We ran rev-vdW-DF2 on N(CH3)2 adsorbed on Cu(111) and found that its minimum adsorbate–surface N–Cu distance is 2.02 Å, its d(C–H) in the adsorbate is 1.11 Å and its d(C–N) in the adsorbate is 1.47 Å.